{"compound": "LuMg4Al3Cr4S16", "space_group": "P2/m", "system": "(110) surface", "method": "r2SCAN meta-GGA", "remark": "may be polar", "surface energy [J/m2]": 0.81}
{"compound": "tantalum monoxide", "space_group": "Pm-3m", "system": "(100) facet", "method": "r2SCAN meta-GGA", "surface energy [J/m2]": 1.82}
{"compound": "InAlO3", "space_group": "P63/mmc", "system": "(10-12) surface", "method": "r2SCAN meta-GGA", "surface energy [J/m2]": 1.46}
{"compound": "Rh9Lu2B6", "space_group": "P6/mmm", "system": "(11-21) facet", "method": "r2SCAN meta-GGA", "surface energy [J/m2]": 2.08}
{"compound": "Al15PdY16O48", "space_group": "P-1", "system": "(102) facet", "method": "r2SCAN meta-GGA", "surface energy [J/m2]": 1.63}
{"compound": "Al2MnSi", "space_group": "P42/mnm", "system": "(112) facet, spin-unpolarized", "method": "r2SCAN meta-GGA", "surface energy [J/m2]": 1.91}
{"compound": "LiGe2As3", "space_group": "Cc", "system": "(110) facet", "method": "r2SCAN+rVV10", "remark": "may be polar", "surface energy [J/m2]": 0.70}
{"compound": "WLa15Ba8O32", "space_group": "R-3m", "system": "(10-11) facet", "method": "r2SCAN meta-GGA", "remark": "may be polar", "surface energy [J/m2]": 0.74}
{"compound": "Pd5HoSi", "space_group": "P4/mmm", "system": "(113) facet", "method": "r2SCAN meta-GGA", "surface energy [J/m2]": 1.75}
{"compound": "β-Ta3Ge", "system": "(210) facet", "method": "r2SCAN+rVV10", "surface energy [J/m2]": 2.83}
{"compound": "ditantalum nitride", "space_group": "P42/mnm", "system": "(111) facet", "method": "r2SCAN meta-GGA", "surface energy [J/m2]": 2.16}
{"compound": "Ga2Co3Fe", "space_group": "P4/mmm", "system": "(103) facet", "method": "r2SCAN meta-GGA", "surface energy [J/m2]": 2.00}
{"compound": "Zr2TiN", "space_group": "Immm", "system": "(103) surface", "method": "DFT (PBEsol)", "surface energy [J/m2]": 1.84}
{"compound": "CaGe3O4", "space_group": "P-62c", "system": "(10-12) facet", "method": "r2SCAN meta-GGA", "surface energy [J/m2]": 0.62}
{"compound": "Cu2SiTe3", "space_group": "Cc", "system": "(110) surface", "method": "r2SCAN meta-GGA", "surface energy [J/m2]": 0.35}
{"compound": "Au7Pd", "space_group": "Fm-3m", "system": "(331) facet", "method": "r2SCAN+rVV10", "surface energy [J/m2]": 1.51}